K3CrO4 (potassium hypochromate) (I-42m, no. 121) by DFT (PBEsol) => formation energy per atom -1.9 eV atom⁻¹
PdNiInSn (P4mm, no. 99), -2.4% uniaxial strain along [001] by hybrid DFT (HSE06) => calculated energy band gap 0.0 eV
IrPdNi5 (Imm2) by PBEsol+DMFT => max. long-lived d moment (PM state) 0.364 μB, largest instantaneous d-shell magnetic moment 1.065 μB, quasiparticle mass renormalization 2.089
BaSrCuO2F2 (Cmcm) by DFT (r2SCAN) (remark: doubtful: two programs disagree under PBEsol) => lattice parameter b 13.47 Å
IrPtRh4Ni2Al8 (Imm2, no. 44), -4.5% uniaxial strain along [001], other dimensions held by BLYP => density of states N(E) averaged over approximately EF ± 0.4 eV 0.457 states/eV per atom
YIr2B2 (Fddd, no. 70) by hybrid DFT (HSE06) => density of states N(E) averaged over approximately EF ± 0.2 eV 0.325 states/eV per atom
Ag7Pb (Fm-3m, no. 225) by DFT (PBEsol) => bulk modulus B 101 GPa
ZnTl2CdF6 (P4/mmm, no. 123), at 3 GPa by hybrid DFT (HSE06) => calculated energy band gap 5.1 eV
Sr2In6Si (P-3m1, no. 164) by hybrid DFT (HSE06) => atomic volume 27 Å3/atom
Cs3RbOI2 (Immm, no. 71) by PBE0 => calculated minimum direct energy gap 2.687 eV
V3Ni (Pm-3n), -1% uniaxial strain along [111] by MEAM (force field) => ΔE vs. the undeformed cell 0.341 meV per atom, longitudinal stress in uniaxial tension (+) or compression (−) -0.823 GPa
CaHgPH (P63mc, no. 186) by MACE-MPA-0 (machine-learned potential) => lowest q = 0 optical phonon frequency ν_opt (minus sign if imaginary) 44.65 1/cm